DFT results

A substitutional Mo dopant in cubic diamond (C) (net charge: -1, unpaired electrons: 1) was studied in r²SCAN (remark: rough, as its electronic state depends on the k-points; the force constants are rough), where its on-site force constant of Mo along the softest direction equals 40.3 eV/Å², its Mo self-force constant in the principal direction of intermediate stiffness equals 40.6 eV/Å² and its on-site force constant of Mo along the stiffest direction equals 47.6 eV/Å².
Mo incorporated on the Al sublattice in α-Al2O3 (neutral charge state, spin magnetic moment 3 μ_B) was studied in GGA-PBEsol, where its on-site force constant of Mo along the softest direction equals 29.7 eV/Å², its Mo self-force constant in the principal direction of intermediate stiffness equals 34.1 eV/Å² and its on-site force constant of Mo along the stiffest direction equals 34.1 eV/Å².
Mo on C's site in 4H-SiC in P63mc (4H polytype, hexagonal (h) C site, neutral, Mo relaxed off the site, like an interstitial beside a vacancy) was studied in HSE (remark: from a small supercell, whose images affect the defect strongly), where its on-site force constant of Mo along the softest direction equals 21.5 eV/Å², its Mo self-force constant in the principal direction of intermediate stiffness equals 32.9 eV/Å² and its on-site force constant of Mo along the stiffest direction equals 42.1 eV/Å².
Within HSE, Mo incorporated on the Ga sublattice in wurtzite GaN in P63mc, hexagonal (q = +1, 2 unpaired spins) (remark: from a small supercell, whose images affect the defect strongly) is found to have an on-site force constant of Mo along the softest direction of 18.9 eV/Å², a Mo self-force constant in the principal direction of intermediate stiffness of 24.2 eV/Å² and an on-site force constant of Mo along the stiffest direction of 24.2 eV/Å².
Within HSE, Mo incorporated on the In sublattice in zincblende InP (q = +1, 2 unpaired spins) is found to have a direction-independent on-site spring constant k of molybdenum of 14.8 eV/Å².